Simulation summary

r²SCAN predicts that 12H-Na₂Ba₆Cr₂Ru₂O₁₇ has a site-averaged Cr spin moment (incl. induced contributions) of 0.98 μB and a site-averaged Ru spin moment (incl. induced contributions) of 2.8 μB. r²SCAN gives Zr₂CrPd (P4/mmm) a site-averaged Cr spin moment (incl. induced contributions) of 1.23 μB. r²SCAN gives TiVBi (I4/mmm) (remark: The state that began with all its spins parallel has lost its moments, and lies 58 meV per spin above this order in r2SCAN+rVV10, which is far more than parallel spins do in the model. So its spins don't follow the model, and none of these values can be relied on) a site-averaged V spin moment (incl. induced contributions) of 2.97 μB. r²SCAN gives Cu₅Mn₂O₁₀ (P1̄) a site-averaged Mn spin moment (incl. induced contributions) of 1.73 μB. r²SCAN predicts that Ni₂VGa (I4/mmm) (remark: With all its spins parallel, the crystal lies 2.7 meV per spin above this order in r2SCAN, which is far less than in the model. So its spins don't follow the model, and none of these values can be relied on) has a site-averaged V spin moment (incl. induced contributions) of 1.64 μB. r²SCAN gives V₇Fe (I4/mmm) a site-averaged Fe spin moment (incl. induced contributions) of 1.34 μB. r²SCAN predicts that Mo4Cr (I4/m) has a site-averaged Cr spin moment (incl. induced contributions) of 0.82 μB. r²SCAN gives ZrCo4Al (F-43m) a site-averaged Co spin moment (incl. induced contributions) of 1.33 μB. r²SCAN gives MoCrFe (Imma) a site-averaged Cr spin moment (incl. induced contributions) of 0.55 μB and a site-averaged Fe spin moment (incl. induced contributions) of 1.7 μB.